Computed values

| Crystal | System | Method | Remark | Solution energy (taking up bixbyite In2O3 and giving off monoclinic HfO2) [eV per In] | Change on doping in the vacuum-level step (face near the dopants minus far face) [eV] |
|---|---|---|---|---|---|
| unsupported 6-cation-layer HfO2 (001) slab cleaved from the monoclinic P21/c phase | bare 2×1 supercell of 53 Å² with 2 In substituting for Hf and 1 O vacancy, dopants in cation layer 2 from the surface | r2SCAN on r2SCAN+rVV10 geometries | not checked against measurements | 0.910 | 0.37 |